{"compound": "a single Sb adatom on Cu(100)", "method": "transition-state theory on PBEsol with r²SCAN+rVV10's prefactor", "remark": "the same calculation in r2SCAN+rVV10 missed its lab check on barriers", "hopping rate per path in the easiest direction at 25 °C [s⁻¹]": 4.6, "hopping rate per path in the easiest direction at 100 °C [s⁻¹]": 1100, "hopping rate per path in the easiest direction at 250 °C [s⁻¹]": 520000, "hopping rate per path in the easiest direction at 400 °C [s⁻¹]": 1.6e+07}
{"compound": "single Si adatom on bare Ti-terminated TiN(111)", "method": "transition-state theory on rev-vdW-DF2", "remark": "the same calculation in r2SCAN+rVV10 missed its lab check on barriers; the program warned about an electronic state", "hopping rate per path in the easiest direction at 25 °C [s⁻¹]": 8.8e+07, "hopping rate per path in the easiest direction at 100 °C [s⁻¹]": 7.7e+08, "hopping rate per path in the easiest direction at 250 °C [s⁻¹]": 9.1e+09, "hopping rate per path in the easiest direction at 400 °C [s⁻¹]": 3.6e+10}
{"compound": "single adatom of Cu on Ru(0001) with one quarter of its top-layer sites taken by Pb", "method": "transition-state theory on RPBE with PBEsol's prefactor", "remark": "not checked against measurements; the added element's arrangement is assumed", "hopping rate per path in the easiest direction at 25 °C [s⁻¹]": 6700, "hopping rate per path in the easiest direction at 100 °C [s⁻¹]": 410000, "hopping rate per path in the easiest direction at 250 °C [s⁻¹]": 4.5e+07, "hopping rate per path in the easiest direction at 400 °C [s⁻¹]": 6.1e+08}
{"compound": "single Ru adatom on a 1-ML pseudomorphic Ta overlayer on W(110)", "method": "transition-state theory on r²SCAN+rVV10", "remark": "not checked against measurements; the added element's arrangement is assumed", "hopping rate per path in the easiest direction at 25 °C [s⁻¹]": 1.2, "hopping rate per path in the easiest direction at 100 °C [s⁻¹]": 330, "hopping rate per path in the easiest direction at 250 °C [s⁻¹]": 210000, "hopping rate per path in the easiest direction at 400 °C [s⁻¹]": 7.3e+06}
{"compound": "a single Mo adatom on two layers of pseudomorphic Ru on Rh(111)", "method": "transition-state theory on RPBE with PBEsol's prefactor", "remark": "not checked against measurements; the added element's arrangement is assumed", "hopping rate per path in the easiest direction at 25 °C [s⁻¹]": 950, "hopping rate per path in the easiest direction at 100 °C [s⁻¹]": 77000, "hopping rate per path in the easiest direction at 250 °C [s⁻¹]": 1.2e+07, "hopping rate per path in the easiest direction at 400 °C [s⁻¹]": 1.9e+08}
{"compound": "single Ru adatom on a 1-ML pseudomorphic W overlayer on Mo(110)", "method": "transition-state theory on PBEsol with r²SCAN+rVV10's prefactor", "remark": "not checked against measurements; the added element's arrangement is assumed", "hopping rate per path in the easiest direction at 25 °C [s⁻¹]": 0.0040, "hopping rate per path in the easiest direction at 100 °C [s⁻¹]": 3.5, "hopping rate per path in the easiest direction at 250 °C [s⁻¹]": 8000, "hopping rate per path in the easiest direction at 400 °C [s⁻¹]": 580000}
{"compound": "lone Fe ad-atom on Ni(111)", "method": "transition-state theory on r²SCAN+rVV10 with RPBE's prefactor", "remark": "this method missed its lab check on barriers; only a scale, as the barrier is under 3 kT", "hopping rate per path in the easiest direction at 250 °C [s⁻¹]": 2.5e+11, "hopping rate per path in the easiest direction at 400 °C [s⁻¹]": 4.2e+11}
{"compound": "lone Si ad-atom on Ir(111)", "method": "transition-state theory on RPBE with r²SCAN+rVV10's prefactor", "remark": "the same calculation in r2SCAN+rVV10 missed its lab check on barriers", "hopping rate per path in the easiest direction at 25 °C [s⁻¹]": 3.7e+07, "hopping rate per path in the easiest direction at 100 °C [s⁻¹]": 4e+08, "hopping rate per path in the easiest direction at 250 °C [s⁻¹]": 6.1e+09, "hopping rate per path in the easiest direction at 400 °C [s⁻¹]": 2.8e+10}
{"compound": "single adatom of Ru on Co(0001) with one quarter of its top-layer sites taken by Ir", "method": "transition-state theory on RPBE", "remark": "not checked against measurements; the added element's arrangement is assumed", "hopping rate per path in the easiest direction at 25 °C [s⁻¹]": 3.6e+06, "hopping rate per path in the easiest direction at 100 °C [s⁻¹]": 5e+07, "hopping rate per path in the easiest direction at 250 °C [s⁻¹]": 1e+09, "hopping rate per path in the easiest direction at 400 °C [s⁻¹]": 5.3e+09}
{"compound": "single Pt adatom on Ag_1ML/Pt(111) (pseudomorphic)", "method": "transition-state theory on r²SCAN+rVV10 with PBEsol's prefactor", "remark": "not checked against measurements; the slab's magnetism may be an artefact; the added element's arrangement is assumed; only a scale, as the barrier is under 3 kT", "hopping rate per path in the easiest direction at 100 °C [s⁻¹]": 1.2e+11, "hopping rate per path in the easiest direction at 250 °C [s⁻¹]": 2.6e+11, "hopping rate per path in the easiest direction at 400 °C [s⁻¹]": 4e+11}
{"compound": "a single Ta adatom on Al(111)", "method": "transition-state theory on RPBE", "remark": "the same calculation in r2SCAN+rVV10 missed its lab check on barriers; the prefactor is assumed, and may be tenfold off; only a scale, as the barrier is under 3 kT", "hopping rate per path in the easiest direction at 400 °C [s⁻¹]": 8.3e+11}
{"compound": "single Au adatom on clean AlN(101̄0)", "method": "transition-state theory on r²SCAN+rVV10", "remark": "this method missed its lab check on barriers", "hopping rate per path in the easiest direction at 25 °C [s⁻¹]": 1500, "hopping rate per path in the easiest direction at 100 °C [s⁻¹]": 110000, "hopping rate per path in the easiest direction at 250 °C [s⁻¹]": 1.6e+07, "hopping rate per path in the easiest direction at 400 °C [s⁻¹]": 2.6e+08}